Calculated properties

At the LAK level, RhCu3Sc2Si4 in C222, No. 21 (remark: doubtful: it includes the strain energy of another functional's geometry) shows an energy of mixing from ScRh2Si2 and ScCu2Si2 in the I4/mmm structure of 24.48 meV/atom.
According to DFT (LDA), Rh3CuSc2Si4 in C222, No. 21 (remark: doubtful: it includes the strain energy of another functional's geometry) has an energy of mixing from ScRh2Si2 and ScCu2Si2 in the I4/mmm structure of 19.36 meV/atom.